Calculated properties

When MgPbCdZnTe₄ (space group P2/m, No. 10) (on the lattice of MgPbCdSnTe4) is calculated with r2SCAN, the calculated electronic band gap is 0.26 eV. We ran vdW-DF3-opt2 on BaAg₃In (space group I4mm, No. 107) and found that its calculated electronic band gap is 0.00 eV. When CdP2 (space group Pna21) (+2.4% biaxial strain in the (001) plane) is calculated with PBEsol, the calculated electronic band gap is 1.35 eV. Measurements on unstrained CdP2 (phase not stated) find a band gap of 1.93 eV (approximate). When Ga₂Al₃P₂Sb₃ (space group R3m, No. 160) is calculated with HSE06, the calculated electronic band gap is 0.99 eV. When Ge₃Sn₆C (space group R3m, No. 160) is calculated with r2SCAN, the calculated electronic band gap is 0.00 eV. When Cd₂Sc₃InO₈ (space group R-3m, No. 166) (-1.2% biaxial strain in the (0001) plane) is calculated with revM11, the calculated electronic band gap is 9.63 eV. We ran SCAN0 on CsAuZrF6 (space group C2) (on the lattice of CsInZrF6) and found that its calculated electronic band gap is 4.57 eV. When Mg₃SeO₂ (space group Cmc2₁, No. 36) is calculated with HSE06, the calculated electronic band gap is 3.60 eV. When Pb₂SiS₄ (space group P2₁/m, No. 11) is calculated with GLLB-SC, the calculated electronic band gap is 3.34 eV. We ran sX-LDA on ZnAsS₃ (space group C2/m, No. 12) (on the lattice of ZnPS3) and found that its calculated electronic band gap is 2.30 eV. We ran HISS on Ta₂WVC₂ (space group Pm, No. 6) and found that its calculated electronic band gap is 0.00 eV. We ran LDA on MgSc₂Ru (space group P4/mmm, No. 123) and found that its calculated electronic band gap is 0.00 eV. When Mg₂CdZnO₄ (space group P-42m, No. 111) is calculated with r2SCAN+D3(BJ)-ATM, the calculated electronic band gap is 1.95 eV. We ran WC on AgCuGa₂O₄ (space group P-6m2, No. 187) and found that its calculated electronic band gap is 0.40 eV. We ran evGW0@r2SCAN on Na2HfCl4Br2 (space group I4/m) and found that its calculated electronic band gap is 6.83 eV. When Al₄NP₂As (space group R3m, No. 160) (on the lattice of Ga4NP2As) is calculated with HSE06, the calculated electronic band gap is 0.50 eV. When Cu₂HgSiSeTe₃ (space group Cm, No. 8) is calculated with HSE06, the calculated electronic band gap is 0.79 eV. When ordered Mg₀.₅Zn₀.₅S (space group P-4m2, No. 115) is calculated with HSE06, the calculated electronic band gap is 3.71 eV. When Ba₂SrCaS₄ (space group P2/m, No. 10) is calculated with HSE06, the calculated electronic band gap is 3.12 eV. We ran HSE06 on LaAlSn₂ (space group P-3m1, No. 164) (on the lattice of LaAlGe2) and found that its calculated electronic band gap is 0.00 eV. When CdZn₃Se₃Te (space group Cm, No. 8) (-3% uniaxial strain along [001]) is calculated with MN12-SX, the calculated electronic band gap is 1.35 eV. When AlSbO₄ (space group Cmmm, No. 65) (on the lattice of AlAsO4) is calculated with r2SCAN0, the calculated electronic band gap is 6.76 eV. We ran rev-vdW-DF2 on ordered NbAs₀.₁₂₅P₀.₈₇₅ (space group Cmm2, No. 35) and found that its calculated electronic band gap is 0.00 eV. We ran sX-LDA on BSiPN₄ (space group R3, No. 146) (+3% biaxial strain in the (10-10) plane) and found that its calculated electronic band gap is 5.03 eV. We ran rVV10 on Cd2HgSeS2 (space group Imm2) (remark: doubtful: the gap is so narrow that the bands may be crossed or inverted) and found that its calculated electronic band gap is 0.04 eV. We ran optB88-vdW on Au3Zn (space group Cmmm) (on the lattice of Au3Ag) and found that its calculated electronic band gap is 0.00 eV. We ran r2SCAN+SOC on Ti₈CN (space group Fm-3m, No. 225) and found that its calculated electronic band gap is 0.00 eV. When BiAlO₃ (space group P4mm, No. 99) (at 5 GPa) is calculated with r2SCAN, the calculated electronic band gap is 2.28 eV. We ran PBEsol+D3(BJ) on ordered Mg₀.₇₅Cd₀.₂₅O (space group P3m1, No. 156) and found that its calculated electronic band gap is 1.17 eV. When Ga₂Al₂P₃As (space group P3m1, No. 156) is calculated with r2SCAN, the calculated electronic band gap is 1.52 eV. When MgGa2SnN4 (space group Pmm2) is calculated with HSE06, the calculated electronic band gap is 1.68 eV. When RuNi₃Si₈ (space group Pm-3m, No. 221) (+1.6% biaxial strain in the (001) plane) is calculated with HSE06, the calculated electronic band gap is 0.00 eV.